We ran GGA-PBEsol on In substituting for Sn in rhombohedral MgSnSb2 (magnesium tin antimonide) [R3m, #160] (1-in-7 replacement) (remark: doubtful) and found that its density of states within about 0.4 eV of the Fermi energy is 0.244 states/eV per atom.